Computed values

We ran G0W0@ωB97X-D3(BJ)//ωB97X-D3(BJ) on gaseous Co(SiH3)(CO)2 (name: dicarbonyl(silyl)cobalt) (remark: not checked against measurements; a ground state's spin is unsure) and found that its binding energy of occupied level 1 (counted from the highest, with levels of like energy grouped) is 8.2 eV, its binding energy of occupied level 2 (counted from the highest, with levels of like energy grouped) is 8.4 eV, its binding energy of occupied level 3 (counted from the highest, with levels of like energy grouped) is 9.0 eV, its binding energy of occupied level 4 (counted from the highest, with levels of like energy grouped) is 9.1 eV, its binding energy of occupied level 5 (counted from the highest, with levels of like energy grouped) is 9.2 eV and its binding energy of occupied level 6 (counted from the highest, with levels of like energy grouped) is 10.3 eV. We ran PBEsol ΔSCF on r²SCAN+rVV10 geometries on an O atom (in C4H13N2OZr; bonded to H and Zr) of the adsorbed product of the step O-Zr(NMe2)3* + H2O → O-Zr(NMe2)2(OH)* + HNMe2 (earlier: Zr(NMe2)4 binds at O-H and loses NMe2 as HNMe2) on hydroxylated (-111) face of monoclinic-phase HfO2 bearing 2.3 terminal and 2.3 bridging OH groups per square nanometer (at a coverage of 0.76/nm²) (remark: its lab check passed, but had no case like this; the product may have lower forms) and found that its core-level O 1s binding energy (from the vacuum level of the adsorbate-free surface, calibrated to one measured line) is 536.66 eV and its core-level O 1s binding-energy shift (relative to the substrate's own line) is 1.32 eV. We ran transition-state theory on r²SCAN+rVV10 with rev-vdW-DF2's prefactor on a single Ag adatom on bare RuO2(110) (remark: this method missed its lab check on barriers; the slab's magnetism may be an artefact; only a scale, as the barrier is under 3 kT) and found that its rate per path of hopping in the easiest direction (100 °C) is 2e+11 s⁻¹, its rate per path of hopping in the easiest direction (250 °C) is 4.2e+11 s⁻¹ and its rate per path of hopping in the easiest direction (400 °C) is 6.3e+11 s⁻¹. We ran r²SCAN on HSE06 geometries on Cu on the Y site (Cu_{Y}) in cubic Y2O3 (charge +2, spin 1, on the Y site with 6 O at a mean 2.28 Å, about C1 symmetry, nucleus: Cu with 4 O at 1.85 to 1.90 Å, part of the defect, 3.05 Å from the atom with the most spin) (remark: a lower, rearranged state exists) and found that its net spin on the atom (in its Voronoi cell) is 0.023 electrons. When the reaction Ni(tmeda)* → Ni(CH3N(CH2)CH2CH2N(CH3)CH3)* + H* on Al-terminated NiAl(100) (tmeda: tetramethylethylenediamine) is calculated with RPBE//rev-vdW-DF2 (remark: this method puts whole depositions too far uphill), the reaction energy (each species adsorbed separately) is -0.59 eV. When the Zr-Y pair (Zr_{Al}–Y_{Al}) in wurtzite AlN (space group P63mc, No. 186) (lowest-energy configuration for each charge state) is calculated with HSE (remark: not checked against measurements), the lowest principal value of the elastic dipole (positive if it expands the crystal) (charge 0) is 17.7 eV, the middle principal value of the elastic dipole (positive if it expands the crystal) (charge 0) is 33.5 eV and the highest principal value of the elastic dipole (positive if it expands the crystal) (charge 0) is 36.3 eV. We ran harmonic transition-state theory on r²SCAN+rVV10//rev-vdW-DF2 on the reaction Cu(P(CH3)3)(Cp)* → Cu(cyclo[CCHCHCHCH])(P(CH3)3)* + H* on Al/Cu-terminated θ-CuAl2(101) (remark: the same calculation in rev-vdW-DF2 missed its lab check on barriers) and found that its log10 of the backward rate constant in s⁻¹ (300 °C, per site at unit coverages) is 1.1 and its log10 of the reaction probability per collision from the gas (300 °C) is 0.0. When the Mn-Au pair (Mn_{i}–Au_{Si}) in diamond cubic Si (charge -1, spin 5/2, about C3v symmetry, nucleus: Si with 3 Si at 2.33 to 2.39 Å, 1 Au at 2.43 Å and 1 Mn at 2.76 Å, 2.76 Å from the atom with the most spin, mean of 3 alike) is calculated with r²SCAN on HSE06 geometries (remark: sensitive to the k-mesh; rough, as it's sensitive to the k-mesh; the isotropic part lacks core polarization), the isotropic ²⁹Si hyperfine coupling a is -6.15 MHz and the axial ²⁹Si hyperfine coupling b (A∥ = a + 2b) is -1.71 MHz. We ran PBE0-D3(BJ)/SMD//B3LYP-D4 on H3PO4-aided B-N bond scission by H2O in B(NH2)(OH)-NHB(NH2)2 (cluster representing boron nitride), aqueous phase (plus 3 explicit H2O, etchant conc. 1 M, proceeding associatively) (remark: this method missed its lab check) and found that its Gibbs energy of the reactant complex relative to the separated reactants (25 °C) is 2.5 kJ/mol, its Gibbs energy of the first intermediate relative to the separated reactants (adduct, 25 °C) is -9.2 kJ/mol, its Gibbs energy of the second intermediate relative to the separated reactants (adduct, 25 °C) is -23.4 kJ/mol, its Gibbs energy of the third transition state relative to the separated reactants (H transfer, 25 °C) is -11.1 kJ/mol, its Gibbs energy of the third intermediate relative to the separated reactants (adduct, 25 °C) is -37.5 kJ/mol and its Gibbs energy of the fourth transition state relative to the separated reactants (B-N breaks, 25 °C) is -5.3 kJ/mol. When the etch step (*N)Si(OH)3 + H2O(g) → *NH + Si(OH)4(g) (H2O breaking the last Si-N back bond; once the site has reacted with 2 H2O) on β-Si3N4(0001) with 6.0 OH and 6.0 NH per nm² (1.50 nm² cell) is calculated with rev-vdW-DF2//r²SCAN+rVV10 (remark: not checked against measurements; the reference surface relaxed to a lower form; the surface is metastable, as it has a lower form), the adsorption energy before reaction (negative if bound) is -0.62 eV, the reaction energy (from the separated reactants to the separated products) is -0.02 eV, the reaction energy (from the separated reactants to the adsorbed products, before desorption) is -1.10 eV and the desorption energy of the gaseous product is 1.07 eV. When an O atom (neighbours Zn at 1.91 Å (which has 4 O), Zn at 1.93 Å (4 O), In at 2.06 Å (5 O)) in non-crystalline In–Ga–Zn oxide with [In]:[Ga]:[Zn] = 1:1:2 (pristine, quenched model 7) is calculated with r²SCAN (remark: not checked against measurements; a learned potential made the glass), the initial-state O 1s binding-energy shift (relative to its element's mean in the defect-free film) is -0.25 eV. We ran r²SCAN on Mo3Si (space group Pm-3n, No. 223) (structure type Cr3Si, tensile axis ∥ [110], other σij = 0) and found that its lowest phonon frequency (over a small supercell's wavevectors without the translations, negative if imaginary, at 12.5% tensile strain) is 2.80 THz and its lowest phonon frequency (over a small supercell's wavevectors without the translations, negative if imaginary, at 17.5% tensile strain) is 1.85 THz.